Calculated properties

delafossite silver indium oxide, Ag vacancy (VAg) by r2SCAN with HSE06 band edges => no. of unpaired electrons for defect charge 0 1, no. of unpaired electrons for defect charge -1 0.00
In3GaN4 (space group Cm), (001) surface, ending in half a plane of In over N, from the bulk band edges by HSE06 => electron affinity 4.31 eV
Cr0.125Pb0.875S (space group Fm-3m), random alloy by r2SCAN+rVV10 => average magnitude of the local Cr spin moment (atomic spheres) 3.46 Bohr magnetons
Mg8ZnN6 (space group P63/mcm), (10-10) surface, ending in Mg3N2 over Mg2ZnN2, from the bulk band edges by HSE06 => electron affinity 2.56 eV
rhombohedral CaNi3(01-12) surface (space group R-3m), terminated by 3 Ni, with Ca beneath by r2SCAN => local moment on the nickel atoms nearest the surface 0.61 Bohr magnetons
trigonal Fe2Ga2S5 (space group P-3m1) by r2SCAN+rVV10 => single-layer thickness (outermost atoms, center to center) 11.77 Å, layer strain upon isolation from the bulk 0.0 %, interlayer spacing in the crystal 14.94 Å, shortest interatomic distance between layers 3.80 Å
VMo2O6 (space group P42/mnm) by r2SCAN+U => magnetic moment per atom 0.56 μB per atom
orthorhombic BT4 (BaTi4O9) (space group Pmmn), substitutional Mn on the Ti site (MnTi), site 4e at 0.25 0.63 0.25 by HSE06 (remark: further charges may be stable) => transition level ε(2-/3-) measured from the VBM 3.90 eV, transition level ε(2-/3-) measured down from the CBM 0.55 eV